Crystal & Symmetry & Case & Theory & Remark & Result \\
\hline
an isolated pair of neutral Kr and Rb atoms & - & lowest electronic state found, head-on collision, by centre-of-mass energy & scalar-relativistic r2SCAN & not checked against measurements & minimum interatomic separation R$_{min}$ in a collision at 1000 eV 0.627 Å; minimum interatomic separation R$_{min}$ in a collision at 3000 eV 0.4428 Å \\
diamond cubic Si & Fd-3m & Al on Si's site next to Pt on Si's site, charge 0, spin 1/2, about C1 symmetry, nucleus: Si with 4 Si at 2.35 to 2.36 Å, 3.77 Å from the atom with the most spin & HSE06 & - & integrated spin magnetization in the atom's Voronoi volume 0.030 electrons; s-orbital spin population in the atom's PAW sphere 0.002 electrons; atomic p spin population ρ$_{p}$ (PAW sphere) 0.012 electrons; d-orbital spin population in the atom's PAW sphere 0.001 electrons \\
clean Ru(0001) & - & Cl atom (bonded to 3 Ru of the surface) of reacted HfCp2Cl2 (split into C10H10ClHf (on Ru) and Cl (on Ru)), coverage 0.99 per nm² & r2SCAN ΔSCF on r2SCAN+rVV10 geometries & its lab check passed, but had no case like this; other products may be lower & Cl 2p3/2 BE (vs. E$_{F}$, one-point calibration to experiment) 198.98 eV \\
gas-phase dissociative electron attachment e⁻ + AlMe2(OMe) → AlMe2 + OCH3⁻ & - & - & PBE0-D3(BJ)//ωB97X-D3(BJ) & not checked against measurements & E$_{th}$ (thermochemical, 0 K) 3.33 eV \\